DFT results

Mg<sub>2</sub>ZnIn [Cmmm] (at the lattice parameters of Mg<sub>2</sub>AuIn) was studied in vdW-DF3-opt1 (remark: doubtful), where its mean Fermi velocity ⟨v<sub>F</sub>⟩ equals 9.763 10⁵ m/s.

Ba<sub>2</sub>AuCu [Fm-3m] was studied in LDA (VWN) (remark: doubtful), where its mean Fermi velocity ⟨v<sub>F</sub>⟩ equals 4.620 10⁵ m/s.